First-principles data

Task: estimate the r2SCAN with a full core hole result for an O atom (neighbours Zn at 1.93 Å (which has 4 O), In at 2.09 Å (5 O), In at 2.09 Å (5 O), In at 2.41 Å (6 O)) in a-InGaZnO (In:Ga:Zn = 2:1:2) (defect-free, melt-quenched sample 2, broadened by 1 eV, energy scale aligned to the experimental peak of ZnO) (remark: such values missed their lab check; a learned potential made the glass).
Answer: O K-edge XANES onset energy at σ = 0.25 Mb 531.45 eV, O K-edge XAS centroid (528–548 eV) 538.63 eV, O K-edge XANES peak energy (peak 1 of 4) 532.4 eV, energy position of oxygen K-edge XANES peak 2 of 4 534.7 eV, O K-edge XAS peak energy E_peak (3rd of 4) 539.2 eV and energy of the 4th of 4 peaks in the oxygen K-edge X-ray absorption spectrum 543.2 eV